bare Mo(110), reaction C2H5O* → C2H4O + H* at a full inhibitor layer of ethanol (bound by EtOH → C2H5O* + ½ H2; 5.9 per nm²), 1.54 nm² cell
functional: RPBE//r2SCAN+rVV10
remark: r2SCAN+rVV10 missed its lab check on layers' densities and losses
largest barrier from a minimum on the path itself: 0.84 eV
desorption energy of the gaseous product: -0.11 eV